Simulation summary

Hg4S2SeTe (space group I-42m); r2SCAN+rVV10; E_form -0.21 eV/atom
TiRhAl2 (space group P4mm); DFT-HSE06 (remark: doubtful: it includes the strain energy of another functional's geometry); E_form -0.69 eV/atom